* bare cubic TaN(100), distorted, surface Ta atom (bonded to 5 N, and to C of the adsorbate; 0.5 Å below the adsorbate-free surface's top heavy atom; one of 4 alike) beside intact adsorbed MgCp2, coverage 0.65 per nm²: r2SCAN on r2SCAN+rVV10 geometries (remark: the thin slab distorts; the surface is metastable, as it has a lower form; partly dissociated, with a bond stretched by over 18%) net Bader charge of the tantalum atom in the ground state 1.92 e, net Bader charge of the core-ionized tantalum atom, core-hole charge included 1.41 e, CLS_max − CLS_min for Ta 4f7/2 over like atoms (initial state) 0.22 eV